Calculations on Al9Ir2Y3 (Immm, orthorhombic) with r²SCAN yield a mean Bader basin volume (Y) of 15.7 Å³, a mean Bader basin volume (Ir) of 36.6 Å³ and a mean Bader basin volume (Al) of 14.9 Å³. With r²SCAN, we obtain for GaZn4Ag8 (C2/m, monoclinic) a reflectance (450 nm) of 72 %, a reflectance (550 nm) of 75 %, a reflectance (633 nm) of 78 % and a reflectance (650 nm) of 79 %.